Calculated properties

When an O atom (bonded to 2 Si at 1.61 to 1.68 Å with an angle of 152°; 3.5 Å from the defect's centre; at the interface) at a Si dangling bond (backed by three Si, a centre of the Pb family) (charge -1; 0.9 Å into the Si from the interface) in a stack of SiO2 film on the Si(110) substrate in model 2 is calculated with r2SCAN ΔSCF on HSE06 geometries (remark: atoms' shifts narrowly missed their lab check; one small model of the interface), the ΔBE(O 1s) vs. the interior mean of defect-free amorphous SiO2 is -1.53 eV.
We ran r2SCAN ΔSCF on a missing Cu atom neighboring an interstitial H atom in cuprite (Cu2O) (charge 0, atom: O with 3 Cu at 1.85 Å, 1.3 Å from the defect) (remark: such values missed their lab check) and found that its O 1s core-level shift relative to the perfect crystal is -0.70 eV, its O 1s BE shift due to initial-state effects, relative to the perfect lattice is -0.62 eV and its final-state contribution to the O 1s core-level shift relative to the perfect crystal is -0.08 eV.
We ran LAK ΔSCF on r2SCAN geometries on an O atom (neighbours Zn at 1.96 Å (which has 4 O), In at 2.15 Å (5 O), In at 2.16 Å (6 O), In at 2.25 Å (6 O)) in amorphous indium gallium zinc oxide with an atomic ratio of In:Ga:Zn = 2:1:2 (sample 4, generated by quenching, no defect introduced) (remark: not checked against measurements; a learned potential made the glass) and found that its EB(O 1s) − ⟨EB(O 1s, defect-free film)⟩ is -0.05 eV.
When the O atom (of those within 4 Å) whose 1s level changes most at an O vacancy (charge +2) in amorphous indium gallium zinc oxide with an atomic ratio of In:Ga:Zn = 1:2:1 is calculated with LAK ΔSCF on r2SCAN geometries (remark: not checked against measurements; a learned potential made the glass; without the cell's charged background, about 0.2 eV higher per unit of positive charge; some sites include a lasting rearrangement of the glass), the O 1s BE shift vs. the defect-free film's O mean (average of 16 sites) is 0.35 eV, the O 1s core-level shift (CLS) from the mean O 1s BE of the defect-free film, minimum across 16 sites is -0.49 eV and the highest O 1s core-level shift among 16 sites, relative to the mean O 1s binding energy of the defect-free film is 0.95 eV.
We ran r2SCAN ΔSCF on an O atom (neighbours Ga at 1.84 Å (which has 4 O), Ga at 1.84 Å (4 O), Zn at 2.03 Å (4 O); 3.77 Å from the defect) at an O vacancy (charge 0; the missing O was bonded to 1 In and 2 Ga; nearest metals Ga at 1.9 Å, In at 2.2 Å, Ga at 3.0 Å, In at 3.0 Å and Zn at 3.5 Å) in amorphous InGaZnO4 (remark: not checked against measurements; a learned potential made the glass; includes a lasting rearrangement of the glass) and found that its EB(O 1s) − ⟨EB(O 1s, defect-free film)⟩ is 0.24 eV.
When an O atom (bonded to 1 H at 0.97 Å, 1 Zn at 2.03 Å and 2 In at 2.12 to 2.33 Å; bonded to the added H; 5.4 Å into the amorphous InGaZnO4 from the interface) at Al on Ga's site with added H (charge +1; 6.1 Å into the amorphous InGaZnO4 from the interface) in a stack of amorphous InGaZnO4 with an amorphous HfO2 overlayer is calculated with PBEsol ΔSCF on HSE06 geometries (remark: atoms' shifts narrowly missed their lab check; one small model of the interface), the ΔBE(O 1s) vs. the interior mean of defect-free amorphous InGaZnO4 is 1.85 eV, the initial-state component of the O 1s binding-energy shift, referenced to the average peak position inside the pristine a-InGaZnO4 is 1.19 eV and the O 1s CLS, screening part (ref. mean line inside defect-free a-InGaZnO4) is 0.66 eV.
We ran r2SCAN ΔSCF on r2SCAN+rVV10 geometries on an O atom (in C2H3O2; bonded to C, and to Zr of the surface) of reacted acetic acid (split into C2H3O2 (on Zr) and H (on O)) on (-111)-oriented monoclinic ZrO2 after surface hydroxylation (4.5 × 10¹⁴ OH/cm² in bridging sites) (areal coverage of 0.75 per square nanometer) (remark: not checked against measurements; other products may be lower) and found that its O 1s core-electron binding energy shift (ΔCEBE) relative to O bound to C in an isolated AcOH molecule is -1.77 eV, its initial-state term of ΔEB(O 1s) relative to O attached to C in AcOH gas is 0.20 eV and its final-state effect on the O 1s core-electron binding energy shift from O bonded to C in gaseous AcOH is -1.97 eV.
We ran r2SCAN ΔSCF on r2SCAN+rVV10 geometries on an O atom (bonded to C, and to Hf of the surface; O-C 1.17 Å, O-surface Hf 2.52 Å; one of 2 alike) of intact adsorbed Mo(CO)6 on hydroxylated (-111) surface of monoclinic HfO2 with 2.3 terminal and 2.3 bridging OH groups per nm² (areal coverage of 0.76 per square nanometer) (remark: not checked against measurements; a bond of the surface opens) and found that its core-level O 1s binding-energy shift (relative to O bonded to C in gaseous hexacarbonylmolybdenum) is -1.58 eV, its initial-state part of the O 1s shift (relative to O bonded to C in gaseous hexacarbonylmolybdenum) is -0.32 eV and its final-state (screening) part of the O 1s shift (relative to O bonded to C in gaseous hexacarbonylmolybdenum) is -1.26 eV.
We ran PBEsol ΔSCF on r2SCAN+rVV10 geometries on an O atom (in C4H9AlO; bonded to C and Al; accepting an H bond from O) of the adsorbed product of the step O-AlMe(OiPr)* + H → O-Al(OiPr)(CH2)* + H2 (earlier: AlMe2(OiPr) monomer binds at O-H and loses Me as CH4) on low-cristobalite SiO2 (101) facet terminated by single silanols at 4.9/nm² (areal coverage of 0.61 per square nanometer) (remark: not checked against measurements; the product may have lower forms) and found that its O 1s binding energy shift relative to O bonded to C and Al in gas-phase AlMe2(OiPr) is -0.01 eV.
When an O atom (neighbours Zn at 1.91 Å (which has 4 O), Zn at 1.91 Å (4 O), Zn at 1.96 Å (4 O), Zn at 2.30 Å (5 O); 2.58 Å from the defect) at an O vacancy (charge +2; the missing O was bonded to 1 In and 2 Zn; nearest metals Zn at 2.2 Å, Zn at 2.3 Å, In at 2.4 Å, Zn at 3.1 Å and In at 3.1 Å) in amorphous In-Ga-Zn oxide (In:Ga:Zn = 2:1:3) is calculated with r2SCAN ΔSCF (remark: not checked against measurements; a learned potential made the glass; without the cell's charged background, about 0.2 eV higher per unit of positive charge), the EB(O 1s) − ⟨EB(O 1s, defect-free film)⟩ is -0.26 eV.
We ran r2SCAN ΔSCF on the O atom (of those within 4 Å) whose 1s level changes most at an O vacancy holding two H (charge 0) in amorphous In-Ga-Zn oxide (In:Ga:Zn = 5:1:6) (remark: not checked against measurements; a learned potential made the glass; some sites include a lasting rearrangement of the glass) and found that its O 1s BE shift vs. the defect-free film's O mean (average of 4 sites) is -0.23 eV, its O 1s core-level shift (CLS) from the mean O 1s BE of the defect-free film, minimum across 4 sites is -0.47 eV, its highest O 1s core-level shift among 4 sites, relative to the mean O 1s binding energy of the defect-free film is 0.03 eV and its dispersion (1 s.d.) of oxygen 1s core-level shifts among 4 sites is 0.24 eV.
When an O atom (bonded to 1 Si at 1.61 Å and 1 Hf at 2.01 Å with an angle of 141°; 0.1 Å into the amorphous SiO2 from the SiO2/HfO2 interface nearest the channel's lower face) in a stack of HfO2/SiO2 on (001) Si0.75Ge0.25 coherently strained to silicon is calculated with r2SCAN ΔSCF on HSE06 geometries (remark: atoms' shifts narrowly missed their lab check; one small model of the interface; the alloy is an ordered stand-in), the O 1s binding energy shift with respect to the average peak position within the amorphous SiO2 on the upper surface of the channel is -1.34 eV.